Al3 S6 Y1 in R3 by r²SCANh → E_form -1.5 eV atom⁻¹
Ni2SnSe3 in P21 by DFT (r2SCAN) → bulk elastic modulus 77 GPa
Bi2 Mg1 Te4 in C2/m by r²SCAN+rVV10 → elastic shear modulus 17 GPa, modulus of elasticity in tension 43 GPa
thallium metaborate in P4₁ by r²SCAN+rVV10 → elastic shear modulus 16 GPa, modulus of elasticity in tension 40 GPa
Al1 Be1 Cu2 Li1 Te4 in Pnma by DFT (r2SCAN) → mean atomic volume 24 Å³ per atom
Mo2 O11 V2 in P2₁/m by r²SCAN+rVV10 → magnetization M 0.0 Bohr magnetons per atom
Cd3 Pt5 in Pmmm by DFT (r2SCAN) → mean atomic volume 17 Å³ per atom
GdO in P3m1, (0001) surface by r²SCAN+rVV10 → surface energy σ 0.6 J m⁻²
Bi4 In1 K5 S8 Se2 in R3̄m by r²SCAN+rVV10 → E_form -1.0 eV atom⁻¹
K2Sc3InSe6 in C2/m by hybrid DFT (HSE06) → calculated smallest direct gap 2.38 eV, calculated Eg (with SOC) 1.71 eV
Pr3 Rh1 Te4 in I4̄2d by r²SCAN+rVV10 → ρ 7.51 g/cm3, energy relative to competing phases -16 meV per atom
Cd1 Ga1 N1 O1 in Pca2₁ by DFT (r2SCAN) → magnetization M 0.0 Bohr magnetons per atom